Computed values

AM05 gives a Co substitutional on As (Co_{As}) in tetragonal Rh2Ni2AsP in P4mm (on 1 of 4 sublattice sites) a density of states within about 0.4 eV of the Fermi energy of 0.606 states/eV per atom, a spin polarization near the Fermi level of -31.73 %, a total magnetization of the cell of 4.171 μ_B and a maximum spin magnetic moment on a single atom of 2.155 μ_B.

optPBE-vdW predicts that Rb2MoCl4Br2 in I4/mmm has a density of states within about 0.4 eV of the Fermi energy of 0.420 states/eV per atom, a spin polarization near the Fermi level of 99.71 % and a maximum spin magnetic moment on a single atom of 1.639 μ_B.

r²SCAN+D3(BJ) gives the (010) face of monoclinic SrHOBr in C2/m (10.6 Å thick) a surface energy γ of 0.55 J m-2.

r²SCAN predicts that a Zr substitutional on Sr (Zr_{Sr}) in cubic BaSrMgTaO6 in F-43m (on 1 of 4 sublattice sites) has a ΔE_sub of -4.20 eV.

HSE06 predicts that rhombohedral K2B2ZrO6 in R-3m has a calculated widest band gap in the vicinity of the Fermi level of 5.319 eV and a calculated energy gap between occupied and unoccupied states of 5.319 eV.

PBEsol gives the (001) face of tetragonal HfFeGe in I4/mmm (19.7 Å thick) a surface energy γ of 1.52 J m-2.

HSE06 gives an Ag substitutional on Zn (Ag_{Zn}) in tetragonal HgZnSe2 in P-4m2 (on 1 of 8 sublattice sites) a calculated widest band gap in the vicinity of the Fermi level of 0.784 eV and a calculated energy gap between occupied and unoccupied states of 0.000 eV.

r²SCAN predicts that a neutral Au vacancy in Sr2Ca2Au in C2/m (30-atom cell, from the pure elements) has a defect formation energy of 1.98 eV.

PBEsol predicts that Ta4Nb2Mo in Cmmm has a cell volume per atom of 17.7 Å3/atom.

r²SCAN+D3(BJ)-ATM+SOC gives a neutral vacancy on the Pt sublattice (V_{Pt}) (next to 5 S and 1 Te) in a sheet of Pt3TeS5 (relative to the pure elements, supercell of 27 atoms) (remark: doubtful: it includes the strain energy of another functional's geometry) a defect formation energy of 2.51 eV.

r²SCAN+SOC gives a neutral vacancy on the Ti sublattice (V_{Ti}) (next to 2 C and 4 N) in orthorhombic Ti3NbC2N2 in Cmmm (relative to the pure elements, supercell of 32 atoms) (remark: doubtful: it includes the strain energy of another functional's geometry) a defect formation energy of 4.03 eV.

PBEsol predicts that a Ru substitutional on Fe (Ru_{Fe}) in L12 FePd3 (on 1 of 8 sublattice sites) (remark: doubtful) has a ΔE_sub of 1.16 eV.

HSEsol gives the (010) surface of Ga4N3As in Cm (5.0 Å film) a calculated Eg of 1.79 eV.

r²SCAN+rVV10 gives a neutral vacancy on the Al sublattice (V_{Al}) in tetragonal Ti2Mn2Ir2ZnAl in P-4m2 (relative to the pure elements, supercell of 32 atoms) (remark: doubtful: it includes the strain energy of another functional's geometry) a defect formation energy of 2.67 eV.

vdW-DF2 gives neutral antisite S on the Sn sublattice (S_{Sn}) in triclinic Sn2Pt2SSe7 in P1 (relative to the pure elements, supercell of 36 atoms) (remark: doubtful: it includes the strain energy of another functional's geometry) a defect formation energy of 1.33 eV.

r²SCAN+rVV10 predicts that tetragonal VTaO4 in I-4m2 has a density of states within about 0.4 eV of the Fermi energy of 0.283 states/eV per atom, a spin polarization near the Fermi level of 96.24 % and a maximum spin magnetic moment on a single atom of 1.652 μ_B.

rev-vdW-DF2 predicts that a (100) thin film of SrInN (thickness ≈ 10 Å, indices referred to the ordered cell, Tl substituted for the outermost In) has a density of states within about 0.2 eV of the Fermi energy of 0.311 states/eV per atom.

PBEsol gives tetragonal Zn4Se3Te in I-42m an incompressibility of 62 GPa.

r²SCAN predicts that a Sb substitutional on O (Sb_{O}) in sinoite (Si2N2O) (with 25% antimony) has a total magnetization of the cell of 1 μ_B and a maximum spin magnetic moment on a single atom of 0.324 μ_B.

r²SCAN+D3(BJ) predicts that the (100) face of tetragonal Y4Ga2O in I4/mmm (9.0 Å thick) (remark: doubtful: the cells may differ in a second way, such as a distortion that only some of them made, so their differences needn't come from the stated change) has a vacuum work function of 2.78 eV.

OFR2 predicts that TaPt4 in I4/m (remark: doubtful: it includes the strain energy of another functional's geometry) has a ΔEf of -0.57 eV per atom.

HSE06 predicts that a Ni substitutional on Zn (Ni_{Zn}) (site 4 of 4) in monoclinic Cd3Zn4O7 in Cm (on 1 of 8 sublattice sites) has a calculated widest band gap in the vicinity of the Fermi level of 1.060 eV, a calculated energy gap between occupied and unoccupied states of 1.060 eV, a total magnetization of the cell of 2 μ_B and a maximum spin magnetic moment on a single atom of 1.702 μ_B.

r²SCAN predicts that a 2D form of ZrTiI4 has an electron affinity of 3.98 eV.

HSE06 predicts that tetragonal Y2CdZnAs2O2 in P-4m2 has a directionally averaged hole effective mass (harmonic mean) of 0.361 m_0.

r²SCAN+D3(BJ)-ATM predicts that the (110) face of tetragonal YScN2 in I41/amd (9.9 Å thick) has a VBM depth below vacuum of 3.21 eV.

MS2 predicts that rhombohedral LiFeHfTiO6 in R3 has a maximum spin magnetic moment on a single atom of 4.056 μ_B.

r²SCAN predicts that tetragonal Sr6Sb3O2 in I4/mmm has a lattice constant a of 4.999 Å, a lattice parameter c of 26.61 Å, a density of 4.610 g/cm^3, a nearest-neighbor distance averaged over all atoms of 2.738 Å and a shortest interatomic contact of 2.422 Å.

HSE06 predicts that the (010) face of monoclinic HgSn3SbAs in P21/m (8.2 Å thick) has a density of states within about 0.2 eV of the Fermi energy of 0.261 states/eV per atom.

r²SCAN predicts that a (100) thin film of SrO2 (approximately 10 Å thick, with S on the outermost O sites) has a VBM depth below vacuum of 5.48 eV.

PBE0-1/3 gives triclinic BaRh2F12 in P-1 (remark: doubtful) a calculated widest band gap in the vicinity of the Fermi level of 3.819 eV.

r²SCAN gives orthorhombic CaNi2Pd2Ga6 in Amm2 a density of states within about 0.4 eV of the Fermi energy of 0.358 states/eV per atom and a formation energy referenced to the P-6m2 phases of CaPd4Ga6 and CaNi4Ga6 of -6.358 meV/atom.

PBEsol gives a (001) film of MgIn8 (about 10 Å thick, with Al for the outermost In) (remark: doubtful) a density of states within about 0.2 eV of the Fermi energy of 0.379 states/eV per atom.